1. potassium manganese chloride (Pnma): r²SCAN+U+rVV10 enthalpy of formation -1.91 eV atom⁻¹; vs observed: KMnCl3 (phase not stated): formation enthalpy -1.938 eV/atom (298 K, solution calorimetry)
2. CaTiSe2 (R-3m): r2SCAN meta-GGA enthalpy of formation -1.71 eV atom⁻¹
3. Mg3O2Se (P4/mmm): r²SCAN+rVV10 enthalpy of formation -2.44 eV atom⁻¹
4. Sr3LaWN5 (P1): r2SCAN meta-GGA enthalpy of formation -1.09 eV atom⁻¹
5. SnIrO4 (Pmma): r²SCAN+rVV10 enthalpy of formation -1.45 eV atom⁻¹
6. VMoF8 (P-1): r²SCAN+U+rVV10 enthalpy of formation -2.81 eV atom⁻¹
7. MnPdBe (P4/mmm): r2SCAN meta-GGA enthalpy of formation -0.38 eV atom⁻¹
8. Ba3Mn4Cd2As4 (I4/mmm): r2SCAN meta-GGA enthalpy of formation -0.81 eV atom⁻¹